DFT results

Task: estimate the r2SCAN+U result for Zn2Mn(PO4)2 in P21/c.
Answer: highest phonon frequency 1166 cm-1, highest longitudinal phonon frequency at gamma 1166 cm-1, mean phonon frequency 453 cm-1, Debye temperature of the mean phonon frequency 868 K, widest phonon gap 308 cm-1 and zero point energy 84.2 meV/atom